DFT results

gas-phase protolysis Ta((CH3)3CN)(N(CH3)2)3 + (CH3)3CNH2 → Ta((CH3)3CNH)((CH3)3CN)(N(CH3)2)2 + HN(CH3)2; ωB97X-D3(BJ); length of the reacting Ta–N bond in the first reactant 2.00 Å; MBO(Ta–N) for the reacting bond in the first reactant 1.06; Hirshfeld atomic charge on tantalum in reactant 1 0.67 e; internuclear distance of the reacting H–N bond in the second reactant 1.02 Å; Mayer bond index for the H-N bond that reacts in the second reactant 0.99
transition state of the gas-phase protolysis Ta(N(CH3)2)5 + H2O2 → Ta(N(CH3)2)4(OOH) + HN(CH3)2, along the singlet reaction coordinate; ωB97X-D3(BJ); Ta···N separation in the bond undergoing cleavage 2.24 Å; MBO(Ta–N) for the breaking bond 0.59; H···O separation in the bond undergoing cleavage 1.23 Å; MBO(H–O) for the breaking bond 0.53; r(Ta–O) for the bond being formed 2.33 Å; Mayer bond order of the developing tantalum–oxygen bond 0.47